Relaxed structures from a DFT study of these cases:
- atomic F on the Si/Ti-terminated Ti5Si3(0001) surface; 2.1 F atoms/nm²
- subsurface interstitial F under the Si/Ti-terminated Ti5Si3(0001) surface; 2.1 F atoms/nm²
- inward diffusion of F at the Si/Ti-terminated Ti5Si3(0001) surface; 2.1 F atoms/nm²
- outward diffusion of F at the Si/Ti-terminated Ti5Si3(0001) surface; 2.1 F atoms/nm²
- the transition state for diffusion of F into the Si/Ti-terminated Ti5Si3(0001) surface; 2.1 F atoms/nm²

They can include metastable forms, forms that only their symmetry keeps from distorting, and reference structures, such as a clean host or a free molecule. Many lattices were held, and may come from another functional. Learned potentials proposed many of the starting structures, and made any amorphous part.

A slab (1 F, 18 Si and 28 Ti atoms), relaxed in rev-vdW-DF2 with the first 16 atoms held:
47
Lattice="7.4436 0 0 -3.7218 6.4463 0 0 0 26.3" pbc="T T F"
Si 2.915 0 5.5
Ti 5.585 0 5.5
Ti 0.929 1.609 5.5
Si -1.458 2.524 5.5
Si 2.264 3.922 5.5
Ti -2.793 4.837 5.5
Ti 3.722 2.149 6.776
Ti 0 4.298 6.776
Ti 1.858 0 8.052
Si 4.529 0 8.052
Ti -0.929 1.609 8.052
Si 1.458 2.524 8.052
Si -2.264 3.922 8.052
Ti 2.793 4.837 8.052
Ti 3.722 2.149 9.328
Ti 0 4.298 9.328
Si 2.923 0 10.604
Ti 5.598 0 10.603
Ti 0.922 1.598 10.603
Si -1.462 2.532 10.604
Si 2.26 3.915 10.604
Ti -2.799 4.848 10.603
Ti 3.721 2.149 11.875
Ti 0 4.298 11.874
Si 4.522 0 13.15
Si 1.46 2.529 13.15
Si -2.262 3.917 13.15
Ti 1.849 0 13.156
Ti -0.925 1.602 13.157
Ti 2.797 4.844 13.156
Ti 3.721 2.149 14.431
Ti -0.001 4.297 14.431
Si 2.953 0 15.73
Ti 5.614 0 15.678
Ti 0.914 1.584 15.678
Si -1.477 2.558 15.73
Si 2.245 3.888 15.73
Ti -2.807 4.862 15.678
Ti 3.721 2.149 17.123
Ti -0.001 4.297 17.123
Ti 1.785 0 18.108
Ti 6.55 1.547 18.109
Ti 2.828 4.9 18.108
Si 4.466 0 18.18
Si 1.487 2.577 18.182
Si 5.209 3.869 18.181
F 7.442 0 19.243

A slab (1 F, 18 Si and 28 Ti atoms), relaxed in rev-vdW-DF2 with the first 16 atoms held:
47
Lattice="7.4436 0 0 -3.7218 6.4463 0 0 0 26.3" pbc="T T F"
Si 2.915 0 5.5
Ti 5.585 0 5.5
Ti 0.929 1.609 5.5
Si -1.458 2.524 5.5
Si 2.264 3.922 5.5
Ti -2.793 4.837 5.5
Ti 3.722 2.149 6.776
Ti 0 4.298 6.776
Ti 1.858 0 8.052
Si 4.529 0 8.052
Ti -0.929 1.609 8.052
Si 1.458 2.524 8.052
Si -2.264 3.922 8.052
Ti 2.793 4.837 8.052
Ti 3.722 2.149 9.328
Ti 0 4.298 9.328
Si 2.928 0 10.602
Ti 5.605 0 10.6
Ti 0.919 1.592 10.6
Si -1.464 2.536 10.602
Si 2.258 3.911 10.602
Ti -2.803 4.854 10.6
Ti 3.722 2.149 11.875
Ti 0 4.298 11.875
Ti 1.881 0 13.13
Si 4.503 0 13.139
Ti -0.94 1.629 13.13
Si 1.47 2.546 13.14
Si -2.252 3.9 13.139
Ti 2.781 4.818 13.13
Ti 3.722 2.149 14.431
Ti 0 4.297 14.431
F 0 0 14.459
Si 2.971 0 15.719
Ti 5.586 0 15.738
Ti 0.929 1.609 15.738
Si -1.486 2.573 15.72
Si 2.236 3.873 15.72
Ti -2.793 4.837 15.738
Ti 3.721 2.149 17.154
Ti 0 4.298 17.154
Ti 1.861 0 18.081
Ti -0.931 1.612 18.081
Ti 2.791 4.834 18.081
Si 4.557 0 18.287
Si 1.443 2.5 18.288
Si -2.278 3.946 18.287

A slab (1 F, 18 Si and 28 Ti atoms), relaxed in rev-vdW-DF2 with the first 16 atoms held:
47
Lattice="7.4436 0 0 -3.7218 6.4463 0 0 0 26.3" pbc="T T F"
Si 2.915 0 5.5
Ti 5.585 0 5.5
Ti 0.929 1.609 5.5
Si -1.458 2.524 5.5
Si 2.264 3.922 5.5
Ti -2.793 4.837 5.5
Ti 3.722 2.149 6.776
Ti 0 4.298 6.776
Ti 1.858 0 8.052
Si 4.529 0 8.052
Ti -0.929 1.609 8.052
Si 1.458 2.524 8.052
Si -2.264 3.922 8.052
Ti 2.793 4.837 8.052
Ti 3.722 2.149 9.328
Ti 0 4.298 9.328
Si 2.922 0 10.604
Ti 5.599 0 10.599
Ti 0.922 1.598 10.599
Si -1.461 2.531 10.604
Si 2.261 3.916 10.604
Ti -2.799 4.849 10.599
Ti 3.721 2.149 11.872
Ti 0 4.298 11.872
Si 4.517 0 13.147
Si 1.463 2.534 13.147
Si -2.259 3.912 13.146
Ti 1.84 0 13.168
Ti -0.92 1.594 13.168
Ti 2.802 4.853 13.168
Ti 3.721 2.149 14.425
Ti -0.001 4.298 14.425
Si 2.957 0 15.687
Ti 5.566 0 15.657
Ti 0.938 1.625 15.657
Si -1.48 2.562 15.687
Si 2.242 3.885 15.687
Ti -2.784 4.821 15.656
F 0 0 16.963
Ti 3.721 2.149 17.158
Ti 0 4.298 17.158
Ti 1.923 0 18.098
Ti -0.963 1.666 18.098
Ti 2.759 4.781 18.098
Si 4.539 0 18.314
Si 1.451 2.515 18.313
Si -2.27 3.931 18.313
